formula; space group; system; theory; remark; result; experimental value
MoW₂S₃Se₃; No. 8; 2D sheet, 2 layers; vdW-DF2; doubtful; VBM depth below vacuum 5.64 eV; -
NiClI; R3m; sheet, 1 layer; MS2; doubtful; conduction band minimum below the vacuum level 4.12 eV; -
ordered Sc₀.₄In₀.₂Al₀.₄N; No. 12; (110) slab, 5.9 Å film; PET-OMAD-S (machine-learned potential); -; surface formation energy 2.13 J/m^2; -
CoMgF₄; No. 65; -; CHGNet 0.3.0 (machine-learned potential); -; compression modulus 68 GPa; -
YCI; No. 12; neutral Cᵢ, 24-atom cell; r2SCAN+rVV10; -; density of states within about 0.4 eV of the Fermi energy 0.141 states/eV per atom; -
Cu₂SrSb₂; No. 129; (100) slab, 9.0 Å film; GGA-PBEsol; -; surface formation energy 0.71 J/m^2; -
MnLi₂O₂; No. 164; (0001) slab, 15.7 Å film; PBE+U; -; maximum atom-resolved spin moment 4.511 μB; -
La₂Sb; No. 139; (100) slab, 6.9 Å film; GGA-PBE; -; vacuum work function 2.08 eV; -
hexagonal GaInO₃; -; (101̄0) slab, 5.8 Å film; GGA-PBEsol; -; VBM depth below vacuum 6.39 eV; -
CoRh; No. 166; Cu_{Co}, 1 in 16; GGA-PBEsol; -; energy of substitution 0.10 eV; -
ordered Sn₀.₂₅Si₀.₂₅Ge₀.₅; No. 156; Al_{Sn}, 1 in 9; DFT-LDA; doubtful: it includes the strain energy of another functional's geometry; energy of substitution 0.03 eV; -
Si₂CGe; No. 156; -; DFT-LDA; -; density of states within about 0.2 eV of the Fermi energy 0.171 states/eV per atom; -
Ga2PAs; R3m; neutral Ga-on-P antisite (site 1 of 2), 32-atom cell, from the pure elements; MACE-MPA-0 (machine-learned potential); -; defect formation enthalpy ΔH_f 1.47 eV; -
GeSiO4; Cmmm; (010) surface, 9.2 Å film; GGA-PBEsol; -; surface formation energy 1.22 J/m^2; -
IrAl₂; No. 123; Ag_{Ir}, 1 in 8; r²SCAN; -; energy of substitution 3.20 eV; -
GaMn₃; No. 187; -; r²SCAN; doubtful; net spin moment 0.58 μB/atom; GaMn3 (tetragonal D0_22, I4/mmm): saturation moment per atom 0.25 μB (approximate value)